Simulation summary

crystal; system; functional; remark; polarization P from ionic displacements and formal charges [μC/cm²]
rutile-type TiO2 with 2 substitutional Bi on the Ti sublattice and 1 vacancy on the O sublattice per 8-formula-unit cell; lowest-energy configuration in the search, zero-stress geometry, symmetry Cm, a ≤ b along the parent rutile axes; GGA-PBEsol; "not checked against measurements; the cell is polar, so this may be a frozen ferroelectric's response; undoped rutile TiO2 comes out much too soft; includes local shifts around the defects"; 18.4
CaTiO3 perovskite (1 Ti_Ca + 1 Ca vacancy per 8 f.u.); lowest arrangement found, stress-free, space group Pmm2, pseudocubic axes a ≤ b ≤ c; LDA; "not checked against measurements; the cell is polar, so this may be a frozen ferroelectric's response; includes local shifts around the defects"; 39.3